{"compound": "Zr4CrCN4", "space_group": "Imm2", "method": "MACE-MPA-0 (machine-learned potential)", "volume [Å³/atom]": 11.7}